Calculated properties

cubic Ga₄Sb₃P (space group P4̄3m); DFT-PBE; V/N: 28 A^3/atom
trigonal Na₃ClI₂(112̄0) surface (space group P3̄m1), 8.8 Å film; PET-MAD-S 1.6 (machine-learned potential); specific surface energy: 0.2 J/m2
trigonal Cu₂ScGaO₄ (space group P3̄m1), neutral native gallium interstitial (Gaᵢ), 32-atom cell; B3LYP (remark: doubtful); net spin magnetisation per cell: 0.500 μ_B; largest on-site spin moment: 0.085 μ_B
orthorhombic Sr₂ZrO₄ (space group Pbam); DFT-PBE; calculated density: 5.114 g cm⁻³; average nearest-neighbor distance: 2.236 Å; unit-cell edge length a: 6.089 Å; b: 10.35 Å; unit-cell edge length c: 3.404 Å; average bond length from Zr to its 6 closest atoms: 2.159 Å
indium nitride, (101̄0)-oriented slab, about 12 Å thick, with B for the outermost In; DFT (LDA); ionization potential (IP): 5.8 eV
orthorhombic La₄N₂S₃(100) surface (space group Pnnm), 6.8 Å film; PET-OMat-S (machine-learned potential) (remark: doubtful: the cells may differ in a second way, such as a distortion that only some of them made, so their differences needn't come from the stated change); specific surface energy: 0.7 J/m2
trigonal In₂GaTe₃ (space group P3̄m1), neutral vacant indium site (Va_In), 24-atom cell; DFT-PBEsol; D(E) averaged from about 0.4 eV below to about 0.4 eV above EF: 0.341 states/eV per atom
NbWCr2N2 (space group P4/nmm); DFT-PBE; unit-cell edge length a: 2.998 Å; unit-cell edge length c: 14.68 Å; calculated density: 10.29 g cm⁻³; average nearest-neighbor distance: 2.065 Å; minimum interatomic distance: 1.979 Å